First-principles data

mBJ predicts that GaScAl₂O₆ (Imm2) (remark: doubtful) has a m_h* (harmonic average over directions) of 1.701 mₑ.

DFT (LDA) predicts that Bi2Sb2S3Te3 (Cm) (+1% biaxial strain in the (010) plane) has a m_h* (harmonic average over directions) of 0.189 mₑ.